Computed values

Q: What does HSE06 ΔSCF on r2SCAN+rVV10 geometries give for a surface O atom (bonded to 2 Al, and to Zn of the adsorbate; level with the adsorbate-free surface's top heavy atom; one of 2 alike) beside the adsorbed product of the step O-H* + O-ZnEt* → (O)2Zn* + C2H6 (earlier: ZnEt2 binds at O-H and loses Et as C2H6) on hydroxylated α-Al2O3(0001), with 15.3 bridging OH per nm² (coverage 0.73 per nm²) (remark: its lab check passed, but had no case like this; the product may have lower forms)?
A: The O 1s BE (vs. E_vac of the adsorbate-free surface, one-point calibration to experiment) is 533.66 eV and the O 1s core-level shift with respect to the substrate line is -0.49 eV.

Q: What does r2SCAN+rVV10 give for a shorted capacitor of polar (Pca21) HfO2 (001) between W(110) electrodes (8 cation planes thick, bcc W strained to fit the film, abrupt single-domain model, polarization counted from cubic fluorite, with 1/2 O added for each outermost cation at its top interface, polarized toward the top interface) (remark: not checked against measurements)?
A: The Φn(top interface) − Φn(stoichiometric top interface) is -0.22 eV.

Task: estimate the r2SCAN+rVV10 result for one Kr atom in amorphous TiSi2O6 (at one cell's bottleneck, in a ring of 3 Ti, 4 Si and 7 O atoms, centred 2.19 Å from the nearest atom of the undisturbed glass, closest contact Kr to O 2.66 Å) (remark: not checked against measurements; a learned potential made the glass).
Answer: permeation activation energy EP (maximum along the most favorable pathway through the glass, measured from the free gas) 2.04 eV and zero-point contribution to the permeation barrier 0.02 eV

Q: What does PBEsol (partly with r2SCAN force constants) + T-matrix and Boltzmann transport give for an interstitial Na atom in diamond (C) (q = -1, defect density 1×10²⁰ cm⁻³, without phonon-carrier scattering) (remark: the same calculation in r2SCAN missed its lab check on dopants that give free carriers; from a small supercell, whose images affect the defect strongly)?
A: The κ_lat(200 K) is 950 W/(m K), the κ_lat(400 K) is 378 W/(m K) and the κ_lat(600 K) is 317 W/(m K).